First-principles data

Formula & Space group & System & Method & Distance from Ga to O (the 3 nearest O) [Å] & Stretching force constant between Ga and O (the 3 nearest O) [eV/Å²] & Distance from Ga to O (the 4th nearest O) [Å] & Stretching force constant between Ga and O (the 4th nearest O) [eV/Å²] \\
\hline
wurtzite BeO & P63mc & Ga on Be's site, charge +1 & PBEsol & 1.80 & 16.6 & 1.82 & 14.8 \\